| crystal | symmetry | theory | E_f [eV per atom] |
|---|---|---|---|
| LiGeTaO5 | C2/c | DFT (r2SCAN) | -2.52 |
| orthorhombic ZnGa2GeN4 | No. 31 | hybrid DFT (HSE06) | -0.41 |